First-principles data

compound  space group  method  result
AlInCu2Ni2Ti2  P-4m2  r2SCAN  field gradient Vzz (Ni) 1.21 ×10²¹ V/m²; field gradient's asymmetry (Ni) 0.58; quadrupole coupling size (Ni) 4.74 MHz; highest NQR line (Ni) 2.50 MHz; field gradient Vzz (Cu) 1.07 ×10²¹ V/m²; field gradient's asymmetry (Cu) 0.56
Cs2RbWF6  Fm-3m  r2SCAN+U  field gradient Vzz (Cs) 0.00 ×10²¹ V/m²; field gradient Vzz (Rb) 0.00 ×10²¹ V/m²; field gradient Vzz (W) 0.00 ×10²¹ V/m²; field gradient Vzz (F) 6.68 ×10²¹ V/m²; field gradient's asymmetry (F) 0.00
V2MgO4  I41/a  r2SCAN+U  field gradient Vzz (Mg) -0.061 ×10²¹ V/m²; field gradient's asymmetry (Mg) 0.23; quadrupole coupling size (Mg) 0.292 MHz; highest NQR line (Mg) 0.087 MHz; field gradient Vzz (V) -7.28 ×10²¹ V/m²; field gradient's asymmetry (V) 0.10
C26H22MnN12  P-1  r2SCAN+rVV10  field gradient Vzz (Mn) 1.41 ×10²¹ V/m²; field gradient's asymmetry (Mn) 0.91; quadrupole coupling size (Mn) 11.2 MHz; highest NQR line (Mn) 3.02 MHz
TlCsTeSe3  Cmcm  r2SCAN+rVV10  field gradient Vzz (Te) -19.8 ×10²¹ V/m²; field gradient's asymmetry (Te) 0.13
SnRh2U2  P4/mbm  r2SCAN  field gradient Vzz (Rh) 12.1 ×10²¹ V/m²; field gradient's asymmetry (Rh) 0.95; field gradient Vzz (Sn) 6.59 ×10²¹ V/m²; field gradient's asymmetry (Sn) 0.00
NiY3N  Cmcm  r2SCAN  field gradient Vzz (Ni) -2.23 ×10²¹ V/m²; field gradient's asymmetry (Ni) 0.61; quadrupole coupling size (Ni) 8.75 MHz; highest NQR line (Ni) 4.64 MHz; field gradient Vzz (N) -0.58 ×10²¹ V/m²; field gradient's asymmetry (N) 0.36
HoTl2KCl6  R-3  r2SCAN+rVV10  field gradient Vzz (Cl) 2.37 ×10²¹ V/m²; field gradient's asymmetry (Cl) 0.51; quadrupole coupling size (Cl) 4.69 MHz; highest NQR line (Cl) 2.45 MHz
Bi2DyK3Se6  C2/m  r2SCAN+rVV10  field gradient Vzz (Bi) -2.30 ×10²¹ V/m²; field gradient's asymmetry (Bi) 0.03; quadrupole coupling size (Bi) 23.5 MHz; highest NQR line (Bi) 3.92 MHz
GaNi3Ca2Ge4  P-4m2  r2SCAN  field gradient Vzz (Ca) 1.38 ×10²¹ V/m²; field gradient's asymmetry (Ca) 0.47; quadrupole coupling size (Ca) 1.36 MHz; highest NQR line (Ca) 0.285 MHz; field gradient Vzz (Ga) -2.55 ×10²¹ V/m²; field gradient's asymmetry (Ga) 0.00
sodium chromium pyrophosphate (NaCrP2O7)  P21/c  r2SCAN+U  field gradient Vzz (Na) -1.14 ×10²¹ V/m²; field gradient's asymmetry (Na) 0.31; quadrupole coupling size (Na) 2.87 MHz; highest NQR line (Na) 1.46 MHz; field gradient Vzz (Cr) 0.41 ×10²¹ V/m²; field gradient's asymmetry (Cr) 0.24
BYNO (Ba2YNbO6)  C2/m  r2SCAN  field gradient Vzz (Ba) -2.06 ×10²¹ V/m²; field gradient's asymmetry (Ba) 0.58; quadrupole coupling size (Ba) 11.8 MHz; highest NQR line (Ba) 6.20 MHz; field gradient Vzz (Y) -0.52 ×10²¹ V/m²; field gradient's asymmetry (Y) 0.99
La4AuZn  Pnma  r2SCAN  field gradient Vzz (Zn) 2.60 ×10²¹ V/m²; field gradient's asymmetry (Zn) 0.60; quadrupole coupling size (Zn) 7.67 MHz; highest NQR line (Zn) 2.17 MHz
AmAgBaS3  C2/m  r2SCAN+rVV10  field gradient Vzz (Ag) -5.42 ×10²¹ V/m²; field gradient's asymmetry (Ag) 0.15; field gradient Vzz (Ba) 3.96 ×10²¹ V/m²; field gradient's asymmetry (Ba) 0.21; quadrupole coupling size (Ba) 22.6 MHz; highest NQR line (Ba) 11.4 MHz
SrCa2SnTe4  P2/m  r2SCAN+rVV10  field gradient Vzz (Sr) -0.35 ×10²¹ V/m²; field gradient's asymmetry (Sr) 0.21; quadrupole coupling size (Sr) 2.57 MHz; highest NQR line (Sr) 0.426 MHz; field gradient Vzz (Sn) -0.79 ×10²¹ V/m²; field gradient's asymmetry (Sn) 0.20
Ga4Mg4Ba3  Immm  r2SCAN  field gradient Vzz (Mg) -0.37 ×10²¹ V/m²; field gradient's asymmetry (Mg) 0.24; quadrupole coupling size (Mg) 1.80 MHz; highest NQR line (Mg) 0.535 MHz
Rh3MoV  C2/c  r2SCAN  field gradient Vzz (V) -0.87 ×10²¹ V/m²; field gradient's asymmetry (V) 0.18; quadrupole coupling size (V) 1.10 MHz; highest NQR line (V) 0.234 MHz; field gradient Vzz (Mo) -1.21 ×10²¹ V/m²; field gradient's asymmetry (Mo) 0.20
ZnTlCsF4  P21/m  r2SCAN  field gradient Vzz (Cs) -3.58 ×10²¹ V/m²; field gradient's asymmetry (Cs) 0.35; quadrupole coupling size (Cs) 0.297 MHz; highest NQR line (Cs) 0.063 MHz; field gradient Vzz (Tl) 7.62 ×10²¹ V/m²; field gradient's asymmetry (Tl) 0.92
Cu2LaNaP2  P-3m1  r2SCAN  field gradient Vzz (Na) -0.35 ×10²¹ V/m²; field gradient's asymmetry (Na) 0.00; quadrupole coupling size (Na) 0.873 MHz; highest NQR line (Na) 0.437 MHz; field gradient Vzz (La) -0.85 ×10²¹ V/m²; field gradient's asymmetry (La) 0.00
ZrCuBa2Se5  Cmc21  r2SCAN+rVV10  field gradient Vzz (Cu) -2.66 ×10²¹ V/m²; field gradient's asymmetry (Cu) 0.28; quadrupole coupling size (Cu) 14.1 MHz; highest NQR line (Cu) 7.16 MHz; field gradient Vzz (Zr) -5.98 ×10²¹ V/m²; field gradient's asymmetry (Zr) 0.35
GdTi2O5  Pbam  r2SCAN+U  field gradient Vzz (Gd) 14.1 ×10²¹ V/m²; field gradient's asymmetry (Gd) 0.99; quadrupole coupling size (Gd) 433 MHz; highest NQR line (Gd) 249 MHz
GaFeMn  Pnma  r2SCAN  field gradient Vzz (Ga) 4.77 ×10²¹ V/m²; field gradient's asymmetry (Ga) 0.38; quadrupole coupling size (Ga) 19.7 MHz; highest NQR line (Ga) 10.1 MHz
Fr2ICl  R-3m  r2SCAN+rVV10  field gradient Vzz (Cl) -0.45 ×10²¹ V/m²; field gradient's asymmetry (Cl) 0.00; quadrupole coupling size (Cl) 0.889 MHz; highest NQR line (Cl) 0.445 MHz
NbHfSi2  Pmc21  r2SCAN  field gradient Vzz (Hf) -4.86 ×10²¹ V/m²; field gradient's asymmetry (Hf) 0.90; quadrupole coupling size (Hf) 396 MHz; highest NQR line (Hf) 77.5 MHz; field gradient Vzz (Nb) -3.72 ×10²¹ V/m²; field gradient's asymmetry (Nb) 0.62